According to DFT (LDA), VIrCo [P63/mmc] has a DOS near EF (about ±0.2 eV) of 0.737 states/eV per atom.
According to mTASK, PdPtSe4 [C2/m, #12] ((100)-plane biaxial strain: +1.5%, cell clamped out of plane) has a DOS near EF (about ±0.2 eV) of 0.264 states/eV per atom.
At the DFT-HSE06 level, TaScP2 [R-3m, #166] shows a DOS near EF (about ±0.2 eV) of 0.298 states/eV per atom and an average electron speed at the Fermi level of 6.233 10⁵ m/s.
According to DFT-PBEsol, PdPtCa2 [P4/mmm, #123] has a DOS near EF (about ±0.2 eV) of 0.286 states/eV per atom, an average electron speed at the Fermi level of 6.455 10⁵ m/s, a VRH shear modulus G of 27.01 GPa, an E_VRH of 72.04 GPa, an elastic modulus C11 of 104.3 GPa and an elastic modulus C12 of 62.51 GPa.
According to DFT-PBEsol, AgAuSrBa [F-43m, #216] has a DOS near EF (about ±0.2 eV) of 0.713 states/eV per atom, an average electron speed at the Fermi level of 5.207 10⁵ m/s, a VRH shear modulus G of 15.77 GPa, an E_VRH of 41.25 GPa, an elastic modulus C11 of 55.80 GPa and an elastic modulus C12 of 25.81 GPa.
At the DFT-r2SCAN level, CuAuAgSbTe4 [P222, #16] shows a DOS near EF (about ±0.2 eV) of 0.634 states/eV per atom.
At the DFT-PBEsol level, Nb2TiCN2 [I4mm, #107] shows a DOS near EF (about ±0.2 eV) of 0.411 states/eV per atom, a VRH shear modulus G of 185.3 GPa, an E_VRH of 463.8 GPa, an elastic modulus C11 of 546.0 GPa, an elastic modulus C12 of 284.8 GPa and an elastic modulus C13 of 122.6 GPa.
According to DFT (LDA), Cr2TaSiC4 [P3m1, #156] (under 4.5 GPa) has a DOS near EF (about ±0.2 eV) of 0.668 states/eV per atom, a spin polarization around the Fermi energy of 39.23 % and a maximum atom-resolved spin moment of 1.006 μB.
At the DFT-PBEsol level, W3VSi4 [Pmmm] shows a DOS near EF (about ±0.2 eV) of 0.617 states/eV per atom.
At the WC level, AlTa7 [Cmmm, #65] (remark: doubtful: the average over energy may be far from the value at the Fermi level itself, and can even change the other way) shows a DOS near EF (about ±0.2 eV) of 1.092 states/eV per atom.
At the vdW-DF2 level, CoFe2 [Cmmm, #65] shows a DOS near EF (about ±0.2 eV) of 0.480 states/eV per atom, a spin polarization around the Fermi energy of -30.75 % and a maximum atom-resolved spin moment of 2.691 μB.
At the r2SCAN+SOC level, Rh2CuAl [P4/mmm] shows a DOS near EF (about ±0.2 eV) of 0.957 states/eV per atom and an average electron speed at the Fermi level of 2.884 10⁵ m/s.
At the DFT-PBEsol level, In2Al3AsBi4 [R3m, #160] (at the lattice parameters of In2Al3AsSb4) shows a DOS near EF (about ±0.2 eV) of 0.082 states/eV per atom.
According to DFT-PBEsol, TlNaSe2 [R-3m, #166] (at the lattice parameters of NaTlS2) has a DOS near EF (about ±0.2 eV) of 0.121 states/eV per atom.
At the DFT (LDA) level, CuMoNbTi [F-43m, #216] shows a DOS near EF (about ±0.2 eV) of 1.004 states/eV per atom and an average electron speed at the Fermi level of 3.379 10⁵ m/s.
According to optB86b-vdW+SOC, FeTiBa2O6 [Fm-3m, #225] has a DOS near EF (about ±0.2 eV) of 0.349 states/eV per atom, a maximum atom-resolved spin moment of 2.761 μB and a maximum absolute site-resolved orbital moment m_orb of 0.026 μB.